Compound; Symmetry; Theory; Remark; Lowest zone-center optical phonon frequency (negative if imaginary) [cm-1]
Pb2BeMgAs4; I-4; PET-OMAD-S (machine-learned potential); -; 46.21
Sn2Mn2Y; I4/mmm; HSE06; not the ground state; 70.94